Calculated properties

Crystal & Space group & System & Functional & Remark & Result \\
\hline
Cs$_{2}$AsTe$_{3}$ & P2$_{1}$/c & neutral cesium monovacancy (V$_{Cs}$) (7-fold site), 24-atom cell & r2SCAN & - & average outward relaxation of the first-neighbor shell around the defect 0.039 Å; largest displacement of a host atom 0.445 Å \\
PdRh$_{3}$Ba$_{2}$Sb$_{4}$ & P-4m2 & neutral antimony-on-rhodium antisite defect (Sb$_{Rh}$) (5-fold site), 30-atom cell & r2SCAN & - & average outward relaxation of the first-neighbor shell around the defect 0.259 Å; largest displacement of a host atom 0.503 Å \\
InSr$_{2}$KBr$_{6}$ & R3 & neutral potassium-on-strontium antisite defect (K$_{Sr}$) (site 2 of 2), 30-atom cell & PBEsol & - & average outward relaxation of the first-neighbor shell around the defect 0.203 Å; largest displacement of a host atom 0.627 Å \\
Si$_{6}$C$_{5}$Ge & Pm & neutral carbon monovacancy (V$_{C}$) (site 4 of 5), 24-atom cell & r2SCAN & - & average outward relaxation of the first-neighbor shell around the defect -0.028 Å; largest displacement of a host atom 0.272 Å \\
Ge$_{2}$BiSbSe$_{5}$ & Cm & neutral antimony monovacancy (V$_{Sb}$), 36-atom cell & r2SCAN & - & average outward relaxation of the first-neighbor shell around the defect 0.075 Å; largest displacement of a host atom 0.328 Å \\
Ta15Ru & Pm-3m & neutral Ta vacancy (site 3 of 4), 32-atom cell & r2SCAN & - & average outward relaxation of the first-neighbor shell around the defect -0.131 Å; largest displacement of a host atom 0.133 Å \\
ordered Sc$_{0.125}$Ga$_{0.5}$Al$_{0.375}$N & Cm & neutral aluminum monovacancy (V$_{Al}$) (site 1 of 3), 32-atom cell & HSE06 & doubtful: the cell, or its vacuum, may be too small for this result & average outward relaxation of the first-neighbor shell around the defect 0.543 Å; largest displacement of a host atom 0.944 Å \\
Mg3Pt12Bi & P4/mmm & neutral Pt vacancy (site 1 of 5), 32-atom cell & r2SCAN & - & average outward relaxation of the first-neighbor shell around the defect -0.022 Å; largest displacement of a host atom 0.082 Å \\
ordered In$_{0.25}$Ga$_{0.5}$Al$_{0.25}$Sb & Amm2 & neutral antimony-on-indium antisite defect (Sb$_{In}$), 32-atom cell & r2SCAN & - & average outward relaxation of the first-neighbor shell around the defect 0.137 Å; largest displacement of a host atom 0.183 Å \\
FePt & Pmma & neutral Pt vacancy, 32-atom cell & r2SCAN & - & average outward relaxation of the first-neighbor shell around the defect -0.023 Å; largest displacement of a host atom 0.130 Å \\
Rh$_{3}$La$_{2}$Ge & P6$_{3}$/mmc & neutral rhodium monovacancy (V$_{Rh}$), 36-atom cell & r2SCAN & - & average outward relaxation of the first-neighbor shell around the defect -0.002 Å; largest displacement of a host atom 0.172 Å \\
Sc6Au5Ga & C2/m & neutral Au vacancy (8-fold site), 36-atom cell & r2SCAN & - & average outward relaxation of the first-neighbor shell around the defect -0.043 Å; largest displacement of a host atom 0.192 Å \\
CsRbLi4Sb2 & Pmm2 & neutral Sb vacancy (site 2 of 2), 32-atom cell & r2SCAN & - & average outward relaxation of the first-neighbor shell around the defect 0.035 Å; largest displacement of a host atom 0.342 Å \\
Al$_{3}$Fe$_{5}$B$_{2}$ & P4/mbm & neutral iron monovacancy (V$_{Fe}$) (4-fold site), 40-atom cell & r2SCAN & doubtful & average outward relaxation of the first-neighbor shell around the defect -0.070 Å; largest displacement of a host atom 0.113 Å \\
Cu$_{3}$AsSe$_{4}$ & Pmn2$_{1}$ & neutral copper monovacancy (V$_{Cu}$) (site 1 of 2), 32-atom cell & r2SCAN & - & average outward relaxation of the first-neighbor shell around the defect -0.047 Å; largest displacement of a host atom 0.143 Å \\
In7N2PAs4 & Imm2 & neutral P-on-In antisite (site 5 of 7), 28-atom cell & r2SCAN & doubtful: a label or description may not fit the structure that was computed & average outward relaxation of the first-neighbor shell around the defect -0.645 Å \\